Simulation summary

| compound | symmetry | system | theory | result |
|---|---|---|---|---|
| TiPtHg | P4/nmm | applied [100]–[001] shear of +2.4% | optB86b-vdW | density of states N(E) averaged over approximately EF ± 0.2 eV 0.908 states/eV per atom |
| YRh3Ga2 | P6/mmm | - | HISS+SOC | calculated band gap Eg 0.00 eV |